{"compound": "orthorhombic KAlO₂", "system": "biaxial ε_∥ = -1.6%, (001) plane", "method": "HSE06", "effective mass of electrons [m_0]": 0.43}
{"compound": "MnV₂S₂Se₂", "space_group": "C2/m, no. 12", "system": "parallel spin alignment", "method": "GGA-PBEsol", "electronic density of states near the Fermi level (within about 0.4 eV) [states/eV per atom]": 0.838, "spin polarisation near the Fermi level [%]": -15.16, "highest spin moment of any atom [Bohr magnetons]": 2.051}
{"compound": "ZrTi3S8", "space_group": "P2/m", "method": "PET-MAD-S 1.6+D3(BJ) (machine-learned potential)", "atomic volume [Å3/atom]": 20.5}
{"compound": "L12 CrPd₃", "system": "biaxial ε_∥ = -0.8%, (001) plane", "method": "GGA-PBEsol", "magnetic moment [μB per atom]": 0.00}